Calculated properties

Compound & Symmetry & System & Method & Result \\
\hline
Ga3BP4 & P-4m2 & - & GFN1-xTB (tight binding) & minimum optical phonon frequency ω_min at the Γ point (imaginary modes negative) 74.09 cm^-1 \\
BeCdHgS3 & P3m1 & - & PBEsol & minimum optical phonon frequency ω_min at the Γ point (imaginary modes negative) 28.06 cm^-1 \\
AgCuSc2Se4 & I-42m & uniaxial strain ∥ [001]: +1.5%, transverse dimensions constant & r2SCAN & minimum optical phonon frequency ω_min at the Γ point (imaginary modes negative) 30.41 cm^-1; average high-frequency dielectric constant 7.130; directionally averaged long-wavelength refractive index 2.670 \\
WCu2Ni & I4/mmm & - & HSE06 & minimum optical phonon frequency ω_min at the Γ point (imaginary modes negative) 135.0 cm^-1 \\
KAuO2 & Cmcm & (001) biaxial strain, ε = +0.75% & PBEsol & minimum optical phonon frequency ω_min at the Γ point (imaginary modes negative) 84.39 cm^-1; average high-frequency dielectric constant 3.531; directionally averaged long-wavelength refractive index 1.879 \\
AgI & P-3m1 & - & r2SCAN+D3(BJ) & minimum optical phonon frequency ω_min at the Γ point (imaginary modes negative) 34.51 cm^-1 \\
Mg3Zn2STe4 & Cm & on the lattice of Cd3Zn2STe4 & PET-MAD-S 1.6 (machine-learned potential) & minimum optical phonon frequency ω_min at the Γ point (imaginary modes negative) 45.25 cm^-1 \\
SrZn2Ag3 & P6/mmm & - & MACE-MPA-0 (machine-learned potential) & minimum optical phonon frequency ω_min at the Γ point (imaginary modes negative) 55.26 cm^-1 \\